Simulation summary

At the r2SCAN+rVV10 level, a loss peak (mostly the O-H stretch of OH bonded to Si; the lower in wavenumber of 2 such) in the infrared difference spectrum (after less before, reacting groups only, field normal to the surface, 20 cm-1 line width) of the step O-H* + Si(nPr)(OMe)3 → O-Si(OMe)3* + C3H8 on amorphous SiO2 with 4.1 OH per nm² (1.5 nm² cell) (remark: such values missed their lab check in r2SCAN+rVV10; one small patch, and a learned potential made the glass; the product may have lower forms) shows a harmonic wavenumber of 3833 cm-1.